Calculated properties

When a single S atom inserted into amorphous Ti35Si22N43 (mean of the values at each cell's most stable position) is calculated with r2SCAN meta-GGA (remark: a most stable site has a host atom moved to another place, and a lower one may have been missed; a learned potential made the glass), the distance from S to the nearest host atom is 2.43 Å and the coordination number of S is 4.7.